Computed values

## CuPd4O8 (R3m, no. 160)
DFT-PBEsol results
energy of mixing from Cu5O8 and Pd5O8 in the F-43m structure: -1.316 meV/atom
Poisson's ratio (Hill average): 0.457
longitudinal speed of sound in a polycrystal: 4.651 km/s
transverse speed of sound in a polycrystal: 1.304 km/s
elastic Debye temperature: 192.4 K